DFT results

According to r2SCAN with HSE06 band edges, a Mn atom occupying an Y lattice site in Sr₆Y₂Al₄O₁₅ in No. 5 has a FWHM at 300 K of the luminescence from hole capture by a centre of charge -1 of 0.74 eV.
At the r2SCAN meta-GGA level, the (101) surface plane of HfTaSn in I4/mmm (outermost layer a half layer of Ta, subsurface Sn) shows a mean in-plane tensile surface stress of 1.9 N/m.
At the HSE06 hybrid DFT level, a fluorine dopant on an oxygen site neighboring the gallium vacancy (F$_\text{O}$–V$_\text{Ga}$) in monoclinic gallium oxide (remark: shallow levels aren't counted) shows a most positive stable charge state of 1 e and a min. stable charge state of -2 e.
According to r2SCAN meta-GGA, the (021) surface of Ba3LaIr2O9 in C2/c (ending in Ba over BaO6 and, on the other side, ending in BaO over La) has a surface energy γ̄ (mean of top and bottom surfaces) of 1.01 J/m^2 and an average tensile surface stress (τ$_{11}$ + τ$_{22}$)/2 of 0.8 N/m.
At the r2SCAN+rVV10 with HSE06 band edges level, Nb on W's site in WMoS4 in P-3m1 (in the growth that favours it most) shows a formation energy in the 0 charge state with the Fermi level at the valence band maximum of 0.33 eV and a formation energy in the -1 charge state with the Fermi level at the valence band maximum of 0.42 eV.
According to r2SCAN meta-GGA, Hf on Al's site next to N on O's site in α-Al2O3 in R-3c (remark: Hf_Al–N_O(+4) may not be converged) has a trap level E$_t$ − E$_v$ (4+/2+) of -0.46 eV.
According to r2SCAN+rVV10, tungsten diselenide in P$\bar{6}$m2 has a χ (monolayer) of 3.66 eV, a layer thickness d (between outermost atomic centres) of 3.33 angstrom, a relaxation strain of the exfoliated layer of 0.0 %, a d$_{interlayer}$ (bulk) of 6.63 angstrom and a shortest interatomic distance between layers of 3.77 angstrom.
At the HSE06 hybrid DFT level, a magnesium dopant on a hafnium site neighboring an yttrium dopant on a hafnium site (Mg$_\text{Hf}$–Y$_\text{Hf}$) in ferroelectric orthorhombic hafnium oxide shows a binding energy (energy released on pairing) for Mg$_\text{Hf}^{2-}$ + Y$_\text{Hf}^{-}$ -> (Mg$_\text{Hf}$–Y$_\text{Hf}$)$^{3-}$ of -0.26 eV.
At the HSE06 hybrid DFT level, In on Ga's site next to Zn on Ga's site in wurtzite GaN in P63mc shows a trap level E$_t$ − E$_v$ (0/-) of 0.39 eV and a trap depth E$_c$ − E$_t$ (0/-) of 2.81 eV.
At the r2SCAN+rVV10 with HSE06 band edges level, interstitial Sc in BaSc2Te4 in Pnma (remark: further charges may be stable) shows a ZPL (e⁻ capture at q = +3) of 0.72 eV, a d$_{FC}$ (electron capture, initial charge state +3) of 0.23 eV, an average phonon energy for electron capture in charge state +3 of 25 meV, a lower bound on the Huang–Rhys factor S for electron capture in charge state +3 of 9.1, a classical energy barrier to non-radiative electron capture by the defect in charge state +3 of 0.27 eV and an E$_{em}$ (radiative e⁻ capture, initial charge +3) of 0.50 eV.
At the r2SCAN meta-GGA level, a self-localized hole in RuGa$_2$ in Fddd (remark: no self-trapped carrier was found) shows a polaron self-trapping energy of 0.00 eV.
At the r2SCAN with HSE06 band edges level, a zirconium dopant on a bismuth site (Zr$_\text{Bi}$) in Bi$_2$O$_2$(SeO$_4$) in Ccce (in equilibrium with the competing phases the host would decompose into) shows an energy of defect formation with the Fermi level at the gap centre of 1.29 eV.
At the r2SCAN+rVV10 level, CoVSe$_4$ in Cm shows an average volume per atom of 19 Å^3/atom.
According to HSE06 hybrid DFT, the (100) surface plane of ordered CdSnSb$_{0.5}$P$_{1.5}$ in C2 (outermost layer a half layer of SbP, subsurface Sn, from the bulk band edges) has an electron affinity χ of 4.5 eV.
According to r2SCAN+rVV10, the (001) surface of CaMnSb2 in P4/nmm (ending in Ca over Sb) has a vacuum work function of 2.2 eV.
According to r2SCAN meta-GGA, the (111) surface plane of GdPt$_4$In in F$\bar{4}$3m (outermost layer In, subsurface Pt and, on the other side, outermost layer 3 Pt, subsurface Gd) has a surface energy γ̄ (mean of top and bottom surfaces) of 1.42 J/m^2 and an average tensile surface stress (τ$_{11}$ + τ$_{22}$)/2 of 1.4 N/m.